Computed values

1. relaxed-Si0.75Ge0.25(001)/SiO2 heterostructure, Ge atom (bonded to 2 Si at 2.40 to 2.45 Å and 1 Ge at 2.48 Å; 0.0 Å from the defect's centre; 1.0 Å into the Si0.75Ge0.25 from the interface) at a Ge dangling bond (backed by two Si and one Ge) (charge -1; 1.0 Å into the Si0.75Ge0.25 from the interface) in a stack: HSE06 (remark: one small model of the interface; the alloy is an ordered stand-in) ground-state intrinsic atomic orbital (IAO) charge on the germanium atom -0.24 e